formula  space group  case  method  remark  lowest frequency of resonant phonon scattering, identified from phase shifts, sharp or broad [THz]
4H-SiC  P63mc  Sc_C defect, 4H polytype, hexagonal (h) C site, charge +3, 2 unpaired electrons, Sc relaxed off the site, like an interstitial beside a vacancy  r2SCAN + T-matrix  not checked against measurements; the defect's scattering is probably a little low; a charged defect's resonance can depend on the cell's size; leaves out scattering by the defect's spin or reorientation  4.7